{"formula": "Nb_3 cluster on the clean GaAs(110) surface", "case": "most favorable stacked or standing-up configuration", "xc": "r²SCAN+rVV10", "remark": "the heaped form may be barely stable, or a saddle", "r_min(Nb-Nb) within the cluster [Å]": 2.41, "shortest bond length to surface As [Å]": 2.55, "overall charge state of the cluster from Bader charge analysis [e]": 1.75, "net spin magnetisation of the cluster by Hirshfeld partitioning [Bohr magnetons]": 0.9, "energy to detach the cluster from the support with its shape held frozen (positive if bound) [eV]": 7.09}
{"formula": "adsorbed Nb2 cluster on the basal plane of monolayer 1T-SnS2", "case": "putative global minimum, including any reaction with the surface", "xc": "r²SCAN+rVV10", "remark": "it reacts with the surface, and a lower structure may well be missing", "r_min(Nb-Nb) within the cluster [Å]": 2.98, "shortest bond length to surface S [Å]": 2.26, "overall charge state of the cluster from Bader charge analysis [e]": 2.90, "net spin magnetisation of the cluster by Hirshfeld partitioning [Bohr magnetons]": 0.0, "energy to detach the cluster from the support with its shape held frozen (positive if bound) [eV]": 11.51}